DFT results

1. reaction Al(CH3CH(CH2)CH3)(N(CH3)2)* → Al(CH3CH(CH2)CH3)* + N(CH3)2* on Al/Sc-terminated Al3Sc(111): optB88-vdW//rev-vdW-DF2 (remark: the same calculation in rev-vdW-DF2 missed its lab check) energy barrier for the surface reaction from the adsorbed initial state 0.73 eV
2. bare Ru(0001), N atom (in H3N2; bonded to H and N, and to 2 Ru of the surface) of the adsorbed product of the step N2H4 → NHNH2* + H* (N2H4 dissociates at a bond to H), coverage 0.99 per nm²: PBEsol ΔSCF on r2SCAN+rVV10 geometries (remark: the product may have lower forms) binding energy of the N 1s photoemission line (zero at the Fermi level, calibrated using one measured line) 399.41 eV
3. carbon-doped oxide (SiCOH) with two CH3 for every three Si (amorphous Si27C18O45H54 model), reaction Si-CH3 + CH3OH → Si-OCH3 + CH4 of one molecule with one Si-CH3 bond, attack on Si bonded to 3 O and 1 C, cleaving one typical 1.85 Å bond to C that carries 3 H and 1 Si, at 111°, 111° and 111° to that bond: PBE0-D3(BJ) on r2SCAN+rVV10 geometries (remark: the glass is a bond-switching model) calculated zone-centre energy gap of the cell prior to the molecule's arrival 7.97 eV, calculated HOMO–LUMO gap of the reactant-complex cell at Γ 7.23 eV, calculated Γ-point band gap of the cell at the transition state 6.68 eV, calculated Γ-point band gap of the product supercell 7.79 eV
4. Ga vacancy near the interface of Al2O3 on GaN(0001), 1.6 Å inside GaN from its N-polar (000-1) interface with Al2O3 (interface 2), bonded to 4 N: HSE06 (remark: one site in one model; the defect moves or rebonds away from this site) spin-only total magnetic moment of the supercell, charge state +2 1 μB, d_min(N–N) across the vacancy, q = +2 1.42 Å, peak single-atom spin from Hirshfeld population analysis, on N, in the +2 charge state 0.58 μB
5. gaseous HfF2Cl, name: chlorodifluorohafnium: ωB97X-D3(BJ) Hirshfeld atomic charge of Hf 0.76 e, Hirshfeld partial charge on each fluorine atom -0.27 e, Hirshfeld atomic charge of Cl -0.21 e, net Hirshfeld spin population at the Hf site 0.96, Hirshfeld spin population ρ_spin of each F 0.01, net Hirshfeld spin population at the Cl site 0.02
6. slab model of the monoclinic ZrO2 (100) surface (P21/c, free-standing, 6 cation layers), double-sided H2O adsorption, 3 per side per 28 Å² cell: r2SCAN+rVV10 (remark: not checked against measurements) surface stress σ_s parallel to the 5.23 Å side of the cell (+ tensile, − compressive) -0.70 N/m, surface stress component perpendicular to the 5.23 Å axis (positive in tension) 0.86 N/m, absolute off-diagonal component of the surface stress tensor, with one axis along the 5.23 Å cell edge 0.00 N/m
7. F⁻ attack on a GeCl(OH)2-OGeH3 cluster representing GeO2 with Ge–O bond rupture in aqueous medium, 3 additional explicit water molecules, 1 M etchant, associative mechanism: ωB97M-V/C-PCM//B3LYP-D4 (remark: this method missed its lab check) largest free energy barrier at 25 °C measured from the reactants or any preceding minimum 57.4 kJ/mol, log10(k_Eyring/s⁻¹) per bond at 25 °C with 1 mol/L etchant 2.7
8. H diffusion into the Si-terminated Mo3Si(110) surface, θ_H = 1.5 atoms/nm², lowest surface minimum → lowest subsurface minimum ≤ 2.15 Å deep, tunneling excluded: RPBE + harmonic transition-state theory on rescaled rev-vdW-DF2 geometries and vibrations (remark: not checked against measurements) log₁₀ rate constant (s⁻¹) at 200 °C 2.8, log₁₀ rate constant (s⁻¹) at 300 °C 4.6, log₁₀ rate constant (s⁻¹) at 400 °C 5.8
9. 4H-silicon carbide (P63mc), (P_Si + O_C) complex, 4H polytype, charge +2, spin 1/2, on the hexagonal site of C and the quasi-cubic site of Si, about Cs symmetry, nucleus: C with 4 Si at 1.87 to 1.90 Å, 4.57 Å from the atom with the most spin, mean of 2 alike: HSE06 ¹³C isotropic hyperfine parameter a_iso 12.7 MHz, ¹³C anisotropic hyperfine parameter b (A∥ = a + 2b) 1.70 MHz, net unpaired spin inside the atomic Voronoi polyhedron 0.017 electrons, N_s↑ − N_s↓ in the atom's PAW sphere 0.002 electrons, integrated p spin density inside the atomic PAW sphere 0.009 electrons
10. electron-impact fragmentation of SiHFI gas into the cation SiFI⁺ and the atomic anion H⁻: B2GP-PLYP-D3(BJ)//ωB97X-D3(BJ) (remark: not checked against measurements) thermodynamic energy threshold E_thr at 0 K 10.76 eV
11. slab model of the monoclinic Hf0.5Zr0.5O2 (-101) surface (P21/c, free-standing, 5 cation layers), Hf planes alternating with Zr planes, no capping or adsorbates: r2SCAN+rVV10 (remark: not checked against measurements) mean cation Bader charge Q_B in cation layer 1 from the higher-vacuum-level side 2.59 e, mean cation Bader charge Q_B in cation layer 2 from the higher-vacuum-level side 2.66 e, mean cation Bader charge Q_B in cation layer 3 from the higher-vacuum-level side 2.66 e, mean cation Bader charge Q_B in cation layer 4 from the higher-vacuum-level side 2.66 e, mean cation Bader charge Q_B in cation layer 5 from the higher-vacuum-level side 2.59 e
12. Pt (Fm-3m), in shear on (111) along [1-10], other stresses relaxed: RPBE (remark: the same calculation in r2SCAN missed its lab check; so low a stress is rough, and there may be a later peak; sensitive to the electronic smearing) ideal shear strength (first maximum of the true stress) 1.42 GPa
13. gaseous ReO2Br, name: bromodioxorhenium: r2SCAN-D4//ωB97X-D3(BJ) (remark: not checked against measurements) vertical ionization energy 9.50 eV, adiabatic ionization energy 9.34 eV, EA (vertical) 2.17 eV, adiabatic electron affinity (AEA) 2.42 eV, anion vertical detachment energy 2.49 eV
14. uncovered (111) face of CoSi2 with a terminal silicon–cobalt–silicon trilayer, surface Si atom (bonded to H, 3 Co and 3 Si; level with the adsorbate-free surface's top heavy atom) beside reacted SiH3(NMe2) (split into C2H8NSi (on Co and Si) and H (on Co and Si)), coverage = 0.91/nm2: RPBE ΔSCF on r2SCAN+rVV10 geometries (remark: its lab check passed, but had no case like this; other products may be lower) binding energy of the Si 2p3/2 photoemission line (zero at the Fermi level, calibrated using one measured line) 99.21 eV, Si 2p3/2 binding energy shift relative to the substrate peak -0.29 eV
15. gas-phase dissociative ionization e⁻ + tfac → CH3C(O)CHCO + CF3⁺ + 2 e⁻, parent molecule: the neutral radical of the trifluoroacetylacetonato ligand: ωB97M-V//ωB97X-D3(BJ) (remark: not checked against measurements) thermodynamic energy threshold E_thr at 0 K 10.13 eV
16. the reaction OSiO* → SiO* + O* on Al/Ir-terminated IrAl(110): harmonic transition-state theory on optB88-vdW//rev-vdW-DF2 (remark: the same calculation in rev-vdW-DF2 missed its lab check on barriers; a pose that displaces a surface atom is lower) 300 °C reverse rate constant per site at unit coverages, log10(k/s⁻¹) 9.1